| crystal | theory | calculated excess of the least direct gap over the band gap in TASK [eV] |
|---|---|---|
| spinel zinc silicate | TASK | 0.00 |